Within HSE06 on r²SCAN+rVV10 geometries, the polar o-phase of Hf₀.₅Zr₀.₅O₂ (Pca2₁) ((001) epitaxial film, +2% biaxial strain, alloy modeled by one Hf₁₆Zr₁₆O₆₄ SQS) (remark: not checked against measurements) is found to have a calculated band gap Eg of 5.70 eV.